Calculated properties

net reaction Mo(C₆H₆)₂(gas) + 6 NH₃(gas) → Mo(solid) + 6 HCN(gas) + 6 CH₄(gas) by CCSD(T) with measured sublimation enthalpies => reaction enthalpy at 298 K 2.88 eV